Calculated properties

With r2SCAN, we obtain for Cs<sub>3</sub>Br<sub>2</sub>Cl (Cmcm, orthorhombic) a lowest optical phonon at the zone centre (negative if imaginary) of 35.79 cm⁻¹, a mean electronic relative permittivity of 2.421 and a long-wavelength refractive index (mean over directions) of 1.556.
With PBEsol, we obtain for Pd<sub>3</sub>Cu<sub>2</sub>Ag (P-3m1, trigonal) a volume of 13.9 Å³ per atom.
Calculations on Cs<sub>2</sub>SiCl<sub>5</sub>I (I4mm, tetragonal) with HSE06 yield a formation energy of -1.55 eV per atom.
Calculations on Pt<sub>3</sub>Si<sub>2</sub> (Cmcm, orthorhombic) with PBEsol yield a formation energy of -0.69 eV per atom.